{"compound": "RbH2OF", "space_group": "Pnma, No. 62", "system": "Se at the F position (Se_{F}), 1 in 8", "method": "PBEsol+D3", "net spin moment of the cell [μB]": 1, "largest spin moment on one atom [μB]": 0.839}
{"compound": "Mn3TeO8", "space_group": "P2", "system": "neutral O vacancy (site 3 of 4), 24-atom cell", "method": "HSEsol", "net spin moment of the cell [μB]": 22, "largest spin moment on one atom [μB]": 3.563}